Calculated properties

[r2SCAN meta-GGA] C1 N2 Nb4 Si1 in I4/mmm: formation energy = -0.48 eV/atom
[DFT (PBE)] Cu2 Se1 Te1(11-20) in P-6m2, t_film = 10.1 Å: specific surface energy = 0.21 J/m2